Computed values

Task: estimate the HSE06 result for trigonal SbAuNiSn (#156).
Answer: average DOS within approximately ±0.2 eV of the Fermi level 0.322 states/eV per atom and Fermi velocity averaged over the Fermi surface 8.945 10⁵ m/s

Task: estimate the PET-OMAD-S (machine-learned potential) result for A15 PdV₃.
Answer: Voigt-Reuss-Hill Poisson ratio ν_VRH 0.312, polycrystalline longitudinal sound velocity 6.370 km s⁻¹, transverse elastic wave velocity in the polycrystal 3.330 km s⁻¹ and elastic-constant Debye temperature T_D 467.2 K

Task: estimate the RPA@r2SCAN result for tetragonal ZnAgPd (#107).
Answer: formation energy -0.3 eV atom⁻¹

Q: What does PET-OMAD-S (machine-learned potential) give for Y2GaAl (P4/mmm)?
A: The minimum optical phonon frequency ω_min at the Γ point (imaginary modes negative) is 112.5 cm-1.

Q: What does HSE03 give for MnPd5 (Cmmm)?
A: The cell volume per atom is 15 A^3/atom.

Q: What does r2SCAN give for monoclinic Al₆Zn₃Zr₂Hf (#12)?
A: The average DOS within approximately ±0.4 eV of the Fermi level is 0.250 states/eV per atom, the maximum zone-centre phonon frequency ω_max of the modelled cell is 353.2 cm-1 and the E_mix (ref. HfZnAl₂ and ZrZnAl₂, both P4/mmm) is 0.114 meV per atom.

Q: What does r2SCAN give for tetragonal Ga₂AgZr (#123) (at 1.5 GPa)?
A: The average DOS within approximately ±0.2 eV of the Fermi level is 0.328 states/eV per atom and the Fermi velocity averaged over the Fermi surface is 6.828 10⁵ m/s.

Q: What does rVV10 give for triclinic PN₂F₅ (#1)?
A: The computed minimum direct band gap is 7.476 eV.